Simulation summary

1. AlGa₂MgCa (I-4m2), (100)-oriented surface, 10.6 Å film: HSE (remark: doubtful: it includes the strain energy of another functional's geometry) surface energy 1.01 J/m2
2. hcp barium metal (P6₃/mmc), (10-10)-oriented surface, 7.5 Å film: HSE03 (remark: doubtful: it includes the strain energy of another functional's geometry) surface energy 0.34 J/m2
3. NiCo₂VSi₅ (P3m1), (11-20)-oriented surface, 5.6 Å film: HSE (remark: doubtful: it includes the strain energy of another functional's geometry) surface energy 2.14 J/m2
4. BeCdHgS3 (P3m1), (11-20) surface, 3.9 Å film: r²SCAN surface energy 0.17 J/m2
5. Gd₂CCl (R-3m), (11-20)-oriented surface, 7.3 Å film: SevenNet-l3i5 (machine-learned potential) surface energy 0.68 J/m2
6. ZnCd₄Se₂Te₃ (Imm2), (010)-oriented surface, 6.6 Å film: GGA-PBEsol surface energy 0.33 J/m2
7. Sr2Pd (I4/mcm), (101) surface, 12.7 Å film: PET-OMAD-S (machine-learned potential) surface energy 0.41 J/m2
8. BiSnIn₂Au₂ (R3m), (11-20)-oriented surface, 9.3 Å film: PET-OMat-S (machine-learned potential) surface energy 0.43 J/m2
9. NpOSe (P4/nmm), (100) surface, 7.6 Å film: SevenNet-0 (machine-learned potential) surface energy 0.93 J/m2
10. Al₄Ta₂Zr (I4/mmm), (101)-oriented surface, 12.6 Å film: vdW-DF-cx (remark: doubtful: it includes the strain energy of another functional's geometry) surface energy 2.25 J/m2
11. In2MnZr2S6 (C2/m), (010) surface, 16.3 Å film: GGA-PBEsol (remark: not the ground state) surface energy 0.85 J/m2
12. V₃B₂ (P4/mbm), (100)-oriented surface, 8.5 Å film: PET-OMat-S (machine-learned potential) surface energy 3.76 J/m2
13. Ag3Cu (P4/nmm), (100) surface, 7.1 Å film: r2SCAN+SOC (remark: doubtful: it includes the strain energy of another functional's geometry) surface energy 1.17 J/m2
14. Sn₃In₃Au₃Pd (P3m1), (11-20)-oriented surface, 6.7 Å film: HSE (remark: doubtful: it includes the strain energy of another functional's geometry) surface energy 0.72 J/m2
15. BiPdMg₂ (P4/mmm), (110)-oriented surface, 4.6 Å film: MS-PBEl (remark: doubtful: it includes the strain energy of another functional's geometry) surface energy 0.72 J/m2
16. Fe₂NbTi₃ (P4/mmm), (110)-oriented surface, 4.1 Å film: GGA-PBEsol surface energy 2.31 J/m2
17. Hf3NbCN2 (Imm2), (010) surface, 11.3 Å film: WC (remark: doubtful: it includes the strain energy of another functional's geometry) surface energy 1.68 J/m2
18. GaMnNi₂ (I4/mmm), (100)-oriented surface, 5.6 Å film: r²SCAN (remark: doubtful: it includes the strain energy of another functional's geometry) surface energy 1.93 J/m2
19. Ga₂AgSc₂ (P4/mbm), (100)-oriented surface, 10.1 Å film: GGA-PBEsol surface energy 1.64 J/m2
20. AuBa (Pnma), (100)-oriented surface, 8.3 Å film: MACE-MPA-0 (machine-learned potential) surface energy 0.39 J/m2
21. Rb2CdF4 (I4/mmm), (001) surface, 6.9 Å film: r²SCAN surface energy 0.22 J/m2
22. Mg2Cd3S4Se (R3m), (11-20) surface, 6.2 Å film: HSE surface energy 0.47 J/m2
23. InPt₆Mg₅ (Immm), (001)-oriented surface, 6.3 Å film: SevenNet-l3i5 (machine-learned potential) surface energy 1.18 J/m2
24. MoNi₂Ge₃ (Pmc2₁), (010)-oriented surface, 8.8 Å film: HSE (remark: doubtful: it includes the strain energy of another functional's geometry) surface energy 2.53 J/m2
25. AlCu₂Hf (P6₃/mmc), (10-10)-oriented surface, 3.6 Å film: rev-vdW-DF2 (remark: doubtful: it includes the strain energy of another functional's geometry) surface energy 2.28 J/m2
26. Al₂AuPtCa (P4/nmm), (100)-oriented surface, 8.6 Å film: HSE (remark: doubtful: it includes the strain energy of another functional's geometry) surface energy 1.09 J/m2
27. Sn₂RuY (Cmcm), (001)-oriented surface, 7.4 Å film: r²SCAN surface energy 1.19 J/m2
28. Al₂CuPd₂Y₃Mg (Amm2), (010)-oriented surface, 6.2 Å film: GGA-PBEsol surface energy 1.54 J/m2
29. Ga₃RhCa (I4mm), (100)-oriented surface, 6.3 Å film: optB88-vdW (remark: doubtful: it includes the strain energy of another functional's geometry) surface energy 1.03 J/m2
30. AlNiCo₂ (I-4m2), (100)-oriented surface, 9.1 Å film: MACE-MPA-0 (machine-learned potential) surface energy 2.23 J/m2
31. Ga₄Fe₄Y₃ (I-43m), (001)-oriented surface, 7.3 Å film: HSE (remark: doubtful: it includes the strain energy of another functional's geometry) surface energy 1.41 J/m2
32. AlB2-type hafnium diboride (P6/mmm), (11-20)-oriented surface, 7.8 Å film: GGA-PBEsol surface energy 3.99 J/m2